{"formula": "Li3AuCl4", "sg": "#160", "xc": "DFT (LDA)", "computed band gap [eV]": 1.77}
{"formula": "GaCl (gallium monochloride)", "sg": "#63", "xc": "rVV10", "remark": "without LO-TO splitting", "top zone-centre optical mode [1/cm]": 297}